Calculated properties

## amorphous HfO2 surface bearing 6.7 OH groups per nm², reaction O-H* + Hf(MeCp)2Me2 → O-Hf(MeCp)Me2* + MeCpH (Hf(MeCp)2Me2 = dimethylbis(methylcyclopentadienyl)hafnium) at a full inhibitor layer of bis(dimethylamino)dimethylsilane (bound by SiMe2(NMe2)2 + H* → SiC4H12N* + C2H7N; 1.7 per nm²), less one molecule per cell,, 1.19 nm² cell
r²SCAN+rVV10 results
remark: an unconfirmed saddle; one patch of a glass that a learned potential made
length of the reacting H–C bond in the transition-state structure: 1.38 Å
length of the reacting Hf–O bond in the transition-state structure: 2.02 Å
length of the reacting O–H bond in the transition-state structure: 1.27 Å
shortest reacting Hf–C bond distance in the transition-state structure, of 5: 2.86 Å
reacting hafnium–carbon distance at the transition state, longest of 5: 3.82 Å

## amorphous SiO2 with 4.1 OH per nm², reaction O-H* + Mo(cht)(CO)3 → O-Mo(CO)3(cht·H)* (Mo(cht)(CO)3 = tricarbonyl(cycloheptatriene)molybdenum) at a full inhibitor layer of trimethoxy(propyl)silane (bound by Si(nPr)(OMe)3 + H* → SiC5H13O2* + CH4O; 2.8 per nm²), less one molecule per cell,, 1.45 nm² cell
r²SCAN+rVV10 results
remark: an unconfirmed saddle; one patch of a glass that a learned potential made; the slab has a lower form
length of the reacting H–C bond in the transition-state structure: 1.23 Å
length of the reacting Mo–O bond in the transition-state structure: 3.33 Å
length of the reacting O–H bond in the transition-state structure: 1.57 Å
length of the reacting Mo–C bond in the transition-state structure: 2.44 Å

## a-Si3N4 with 4.3 NH2/nm² and 4.3 NH/nm², reaction N-H* + RuCpEt(CO)2 → N-RuEt(CO)2* + CpH (RuCpEt(CO)2 = dicarbonyl(cyclopentadienyl)(ethyl)ruthenium) at a full inhibitor layer of acetic acid (bound by AcOH + NH2* → C2H3O2* + NH3; 4.3 per nm²), 1.16 nm² cell
r²SCAN+rVV10 results
remark: one patch of a glass that a learned potential made; the slab has a lower form
length of the reacting H–C bond in the transition-state structure: 1.39 Å
length of the reacting Ru–N bond in the transition-state structure: 2.15 Å
length of the reacting N–H bond in the transition-state structure: 1.39 Å
shortest reacting Ru–C bond distance in the transition-state structure, of 5: 2.34 Å
reacting ruthenium–carbon distance at the transition state, longest of 5: 3.62 Å